DFT results

Formula & Symmetry & Theory & Color coordinate L* & CIE a* & CIELAB b* & CIE 1976 a,b chroma \\
\hline
Cu$_{3}$Zn$_{4}$ & P6$_{3}$/m, no. 176 & DFT (r2SCAN) & 87 & 8 & 25 & 27 \\